First-principles data

Formula & Case & Method & Remark & Spin-up channel area-specific resistance [fΩ m²] & Spin-down channel area-specific resistance [fΩ m²] \\
\hline
Mn at the Σ9 (221)[1-10] symmetric tilt grain boundary in fcc Ir & substitutional (Ir replaced), solute loading 4.51 atoms per nm² & LDA + Landauer transport & the same calculation in r2SCAN missed its lab check on pure metals' clean boundaries; what a magnetic solute adds depends strongly on the functional; may not be converged & 1.22 & 1.75 \\
bcc-Mo(110)/Ti2ON/bcc-Mo(110) with a roughly 10 Å melt-quenched Ti2ON layer & lowest-energy of 3 small samples, layers listed bottom to top, close-packed rows parallel & LDA + Landauer transport & the same calculation in r2SCAN missed its lab check on sharp joins of pure metals; a learned potential made the glass; its magnetic state is unsure & 7.40 & 7.40 \\
Ni substituting for Al at the Σ5 (310)[001] symmetric tilt grain boundary in CsCl-type RuAl & 3.55 solute atoms per nm² & r²SCAN + Landauer transport & this method missed its lab check on pure metals' clean boundaries; what a magnetic solute adds depends strongly on the functional; the functionals differ on the solute's moment; may not be converged & 5.19 & 4.98 \\
(112) symmetric tilt grain boundary about the [1-10] axis in θ-CuAl2, with Mn replacing Al & GB solute coverage = 1.21 atoms nm⁻² & LDA + Landauer transport & the same calculation in r2SCAN missed its lab check on pure metals' clean boundaries; may include another fault beside the boundary; a lower structure may exist; what a magnetic solute adds depends strongly on the functional; may not be converged & 1.06 & 1.38 \\
Mn impurity at the bcc Mo Σ9 (114)[1-10] symmetric tilt GB & substitutional (Mo replaced), solute loading 1.19 atoms per nm² & PBEsol + Landauer transport & the same calculation in r2SCAN missed its lab check on pure metals' clean boundaries; what a magnetic solute adds depends strongly on the functional; the functionals differ on the solute's moment; may not be converged; its magnetic state is unsure & 1.64 & 1.64 \\
(21-32) twin boundary of HCP Ti & - & LDA + Landauer transport & the same calculation in r2SCAN missed its lab check; its magnetic state is unsure & 4.79 & 4.79 \\
Σ5 (310) symmetric tilt grain boundary about the [001] axis in L12 Al3Sc, with Mn substituting for Al & GB solute coverage = 1.89 atoms nm⁻² & LDA + Landauer transport & the same calculation in r2SCAN missed its lab check on pure metals' clean boundaries; the functionals differ widely on the added resistance; what a magnetic solute adds depends strongly on the functional; may not be converged & 3.58 & 3.72 \\
Co substituting for Si at the Σ3 (112)[1-10] symmetric tilt grain boundary in fluorite CoSi2 & GB solute coverage = 2.89 atoms nm⁻² & PBEsol + Landauer transport & the same calculation in r2SCAN missed its lab check on pure metals' clean boundaries; what a magnetic solute adds depends strongly on the functional; the functionals differ on the solute's moment; may not be converged; its magnetic state is unsure & 4.14 & 4.14 \\